First-principles data

We ran PBE on Cu1 S2 Ta1 in P6_3mc, no. 186 and found that its magnetic moment is 0.00 μB per atom.